1. aluminum at the [1-10] tilt Σ3 (111) symmetric coincidence-site-lattice grain boundary in BCC W, area per solute atom of 0.70 nm²: RPBE (remark: only its sign in r2SCAN was checked against measurements) change in Griffith work of interfacial separation per solute atom (Rice-Wang, negative if embrittling), solute at the energetically preferred site on either fracture surface -0.91 eV
2. Y solute atom at the [0001]-tilt Σ7 (21-30) symmetric GB in hexagonal close-packed Ru, area per solute atom of 0.61 nm²: GGA-PBEsol (remark: only its sign in r2SCAN was checked against measurements; the host has moments that may be an artifact) change in Griffith work of interfacial separation per solute atom (Rice-Wang, negative if embrittling), solute at the energetically preferred site on either fracture surface -1.07 eV
3. Mg at the coincidence interface of Rh(111) with N-terminated TiN(111), one solute atom per 1.00 nm², matched at 16:13 surface cells, rotated by 13.9°, TiN strained by -0.4% and -0.4%: GGA-PBEsol (remark: the same calculation in r2SCAN missed its lab check; an idealized interface, with no sites tried inside the TiN) solute-induced change in the work of separation per solute atom in the Rice-Wang model, solute on the Rh side after fracture (negative = embrittling) 0.29 eV
4. Ni at the coincidence interface of Ru(0001) with Ti(0001), one solute atom per 1.01 nm², matched at 16:13 surface cells, rotated by 13.9°, Ti strained by 2.2% and 2.2%: r²SCAN (remark: this method missed its lab check; an idealized interface, with no sites tried inside the Ti; the conductor would break within itself first) solute-induced change in the work of separation per solute atom in the Rice-Wang model, solute on the Ru side after fracture (negative = embrittling) 0.19 eV, change in the Griffith work of interfacial separation due to the solute (solute on the Ru fracture surface) 0.03 J/m^2